When unstrained InP (zincblende, F-43m) is measured, the hole mass is 0.6 m_e.
Task: estimate the r2SCAN result for zincblende InP [#216] (biaxially strained by +2% in the (111) plane, cell otherwise fixed).
Answer: hole mass (harmonic mean over directions) 0.144 m_e, energy relative to the unstrained cell 9.283 meV/atom and mean in-plane stress, positive in tension 3.090 GPa